Computed values

F-terminated Si(110) (one F per surface Si atom), etch step F2(g) → F (on the site's own Si and its neighbour Si) + F (on the site's own Si), with the surface's Si-Si (the named bond) parted (the first reaction of F2 near the Si-Si chain bond of (*Si)(*SiF)SiF2; once the site has reacted with 1 F2), simulation cell of 1.25 nm² by r²SCAN+rVV10 -> ΔZPE for reactant adsorption 0.01 eV, zero-point term in the energy of reaction, referenced to the separated reactants 0.09 eV